Computed values

transition-state theory on rev-vdW-DF2//r2SCAN+rVV10 run on bare (0001) face of ruthenium, aniline adsorbed, lateral cell area 1.01 nm², under 10 Pa of gas (remark: this method missed its lab check on desorption) finished: log10 of the equilibrium fractional coverage by the intact molecule, ignoring reactions (250 °C) = 0.0
transition-state theory on rev-vdW-DF2//r2SCAN+rVV10 run on bare (111) face of copper, RuO4 adsorbed on a full inhibitor layer of benzotriazole (bound by benzotriazole → C6H4N3* + ½ H2; 4.7 per nm²), less one molecule per cell,, lateral cell area 1.48 nm², under 10 Pa of gas (remark: not checked against measurements; it binds more strongly between the inhibitors; the adsorbed precursor is ionized, so this holds only at about one per cell; with estimated vibrations) finished: log10 of the equilibrium fractional coverage by the intact molecule, ignoring reactions (250 °C) = -7.1
transition-state theory on r2SCAN+rVV10 run on hydroxylated monoclinic ZrO2(-111), with 4.5 bridging OH per nm², MoO2Cl2 adsorbed on a full inhibitor layer of acetic acid (bound by AcOH + OH* → C2H3O2* + H2O; 4.5 per nm²), less one molecule per cell,, 1.33 nm² cell, gas at 10 Pa (remark: not checked against measurements; with estimated vibrations) finished: log10 of the equilibrium fractional coverage by the intact molecule, ignoring reactions (400 °C) = 0.0
transition-state theory on r2SCAN+rVV10 run on amorphous Si3N4 with 4.3 NH2 and 4.3 NH per nm², trimethoxy(phenyl)silane adsorbed, 1.16 nm² cell, gas at 10 Pa (remark: not checked against measurements; one patch of a glass that a learned potential made; the reference surface relaxed to a lower form; the slab has a lower form) finished: log10 of the equilibrium fractional coverage by the intact molecule, ignoring reactions (250 °C) = -5.9
transition-state theory on r2SCAN+rVV10 run on amorphous SiO2 with 4.1 OH per nm², Mo(CO)6 adsorbed on a full inhibitor layer of benzotriazole (bound by benzotriazole + OH* → C6H4N3* + H2O; 2.1 per nm²), 1.45 nm² cell, gas at 10 Pa (remark: not checked against measurements; one patch of a glass that a learned potential made; the slab has a lower form; with estimated vibrations) finished: log10 of the equilibrium fractional coverage by the intact molecule, ignoring reactions (250 °C) = -6.7
transition-state theory on optB88-vdW//r2SCAN+rVV10 run on amorphous Al2O3 with 7.2 OH/nm², WCl5 adsorbed on a full inhibitor layer of acetic acid (bound by AcOH + OH* → C2H3O2* + H2O; 5.4 per nm²), lateral cell area 1.11 nm², under 10 Pa of gas (remark: not checked against measurements; one patch of a glass that a learned potential made; the reference layer relaxed to a lower form; the slab has a lower form; with estimated vibrations) finished: log10 of the equilibrium fractional coverage by the intact molecule, ignoring reactions (400 °C) = -4.9
transition-state theory on rev-vdW-DF2//r2SCAN+rVV10 run on bare Mo(110), bis(cyclopentadienyl)dihydridomolybdenum adsorbed on a full inhibitor layer of butanethiol (bound by BuSH → C4H9S* + ½ H2; 5.9 per nm²), less one molecule per cell,, 1.54 nm² cell, gas at 10 Pa (remark: not checked against measurements; with estimated vibrations) finished: log10 of the equilibrium fractional coverage by the intact molecule, ignoring reactions (250 °C) = -9.3
transition-state theory on optB88-vdW//r2SCAN+rVV10 run on bare (110) face of tungsten, tricarbonyl(cycloheptatriene)molybdenum adsorbed on a full inhibitor layer of acetic acid (bound by AcOH → C2H3O2* + ½ H2; 7.4 per nm²), lateral cell area 1.48 nm², under 10 Pa of gas (remark: not checked against measurements; with estimated vibrations) finished: log10 of the equilibrium fractional coverage by the intact molecule, ignoring reactions (250 °C) = -7.4
transition-state theory on optB88-vdW//r2SCAN+rVV10 run on amorphous HfO2 with 6.7 OH per nm², HfCl4 adsorbed on a full inhibitor layer of bis(dimethylamino)dimethylsilane (bound by SiMe2(NMe2)2 + H* → SiC4H12N* + C2H7N; 1.7 per nm²), 1.19 nm² cell, gas at 10 Pa (remark: not checked against measurements; one patch of a glass that a learned potential made; with estimated vibrations) finished: log10 of the equilibrium fractional coverage by the intact molecule, ignoring reactions (250 °C) = 0.0
transition-state theory on optB88-vdW//r2SCAN+rVV10 run on clean TiN(100), bis(tert-butylimido)bis(dimethylamido)molybdenum adsorbed on a full inhibitor layer of butanal (bound by butanal → C4H7O* + ½ H2; 5.6 per nm²), lateral cell area 1.78 nm², under 10 Pa of gas (remark: not checked against measurements; its electronic state is in doubt; with estimated vibrations) finished: log10 of the equilibrium fractional coverage by the intact molecule, ignoring reactions (250 °C) = -7.0
transition-state theory on HSE06-D3(BJ)//r2SCAN+rVV10 run on H-terminated Si(100)-(2×1), one H per surface dimer atom, tricarbonyl(trimethylenemethane)ruthenium adsorbed on a full inhibitor layer of butylphosphonic acid (bound by BuPO3H2 + H* → PC4H10O3* + H2; 5.1 per nm²), lateral cell area 1.18 nm², under 10 Pa of gas (remark: not checked against measurements; with estimated vibrations) finished: log10 of the equilibrium fractional coverage by the intact molecule, ignoring reactions (250 °C) = -9.3
transition-state theory on rev-vdW-DF2//r2SCAN+rVV10 run on amorphous TiO2 with 4.1 OH/nm², HfCl4 adsorbed on a full inhibitor layer of pyridine (bound by pyridine + H* → C5H6N*; 1.4 per nm²), lateral cell area 1.46 nm², under 10 Pa of gas (remark: not checked against measurements; one patch of a glass that a learned potential made; the reference layer relaxed to a lower form; with estimated vibrations) finished: log10 of the equilibrium fractional coverage by the intact molecule, ignoring reactions (250 °C) = -1.1